According to r²SCAN, SmLiTe2 [R-3m] has a calculated electronic band gap of 0.0 eV.
At the r²SCAN-L level, ZnSc3N [Pm-3m] shows a density of electronic states g(E) within roughly 0.4 eV on either side of the Fermi level of 0.774 states/eV per atom.
At the GGA-PBEsol level, TiTaRuCo3 [R3m] shows a formation energy of -0.3 eV per atom.
According to LDA, Co4Mn2GaSi [P4/mmm] (1 + 1 superlattice) has a cell volume per atom of 11 Å³ per atom.
According to GGA-PBEsol, CrVB2 [C2/m] (2 + 2 superlattice) has a density of electronic states g(E) within roughly 0.4 eV on either side of the Fermi level of 0.560 states/eV per atom.
According to r²SCAN, Co2Ir3Zn3 [Pmmn] (2 + 2 superlattice) has a calculated electronic band gap of 0.0 eV.
According to GGA-PBEsol, CoTaZr [Fmmm] has a cell volume per atom of 16 Å³ per atom.
According to PET-OMat-S (machine-learned potential), Ni8IrCoNb2 [P-4m2] (1 + 1 superlattice) has a GH of 109.2 GPa, a Hill-averaged Young's modulus of 281.1 GPa, an isotropic Poisson ratio (VRH) of 0.287, a polycrystalline longitudinal elastic wave velocity vl of 5.954 km/s, a transverse sound velocity vt of the polycrystalline aggregate of 3.254 km/s and a Debye temperature ΘD from the average sound velocity of 469.8 K.
According to r²SCAN+rVV10, ordered Ba0.5Sr0.5NiS3 [P-3m1] (2 + 2 superlattice) (remark: doubtful: the average over energy may be far from the value at the Fermi level itself, and can even change the other way) has a density of electronic states g(E) within roughly 0.4 eV on either side of the Fermi level of 0.387 states/eV per atom.
At the HSE level, PdTa2 [I4/mcm] shows a calculated electronic band gap of 0.0 eV.
At the GGA-PBEsol level, MnFePtNi3 [Pmmm] (1 + 1 superlattice) shows a density of electronic states g(E) within roughly 0.4 eV on either side of the Fermi level of 1.283 states/eV per atom, a spin polarization P close to the Fermi level of -22.60 % and a largest single-site spin moment (m_max) of 3.215 μB.
According to LDA, IrTi4 [I4/m] (remark: doubtful: it includes the strain energy of another functional's geometry) has a formation energy of -0.4 eV per atom.
According to GGA-PBEsol, Cu4SmLaMg2 [P-3m1] (2 + 2 superlattice) has a cell volume per atom of 20 Å³ per atom.
According to GGA-PBEsol, ordered Cd0.5Hg0.5S [P4/nmm] (4 + 4 superlattice) has a cell volume per atom of 20 Å³ per atom.
At the MACE-MPA-0 (machine-learned potential) level, PtCoHf2 [P21/m] shows a cell volume per atom of 17 Å³ per atom.
According to GGA-PBEsol, BiGaInCoLa [Pmm2] (2 + 2 superlattice) has a Debye temperature ΘD from the average sound velocity of 214.6 K.
At the GGA-PBEsol level, PbZrCaBaO6 [C2/m] (2 + 2 superlattice) (remark: doubtful: two programs disagree under PBEsol) shows a harmonic mean of the directional hole effective masses of 2.096 m0.
According to LDA, ordered Ta1.5Nb1.5Pt [R32] (1 + 1 superlattice) has a calculated electronic band gap of 0.0 eV.
According to PET-OMAD-S (machine-learned potential), VTiB2 [Amm2] (3 + 3 superlattice) has a formation energy of -0.9 eV per atom.
According to SCAN, WMoVSi3C6 [P3m1] (2 + 2 superlattice) has a calculated electronic band gap of 0.0 eV.
According to WC, GaAgLiBa [P21/m] (2 + 2 superlattice) has a density of electronic states g(E) within roughly 0.4 eV on either side of the Fermi level of 0.592 states/eV per atom.
According to PET-OMat-S (machine-learned potential), Ni2FeV [P4/mmm] has a bulk modulus of 167 GPa.
At the GGA-PBEsol level, CuEuSeF [P4/nmm] shows a net spin moment of 1.7 μ_B/atom.
At the r²SCAN+rVV10 level, InAsSSe2 [P3m1] shows a formation energy of -0.4 eV per atom.